Calculations on Br2 Nb1 Se2 in C2/m with optB86b-vdW yield a magnetic moment of 0.0 μB/atom.